The reaction Zr(NMe2)4 → Zr(NMe2)3* + NMe2* (Zr(NMe2)4 = tetrakis(dimethylamido)zirconium) at a full inhibitor layer of (dimethylamino)trimethylsilane (bound by SiMe3(NMe2) + H* → SiC3H9* + C2H7N; 3.0 per nm²) on hydroxylated m-ZrO2(-111) slab carrying 4.5 bridging OH per nm² (1.33 nm² cell, gas at 10 Pa) was studied in transition-state theory on r²SCAN+rVV10 (remark: not checked against measurements; a higher saddle may lie on the way; from a constrained structure, not a true saddle; other bonds change too; with estimated vibrations), where its log10 of the reverse rate constant in s⁻¹ (250 °C) equals -3.8.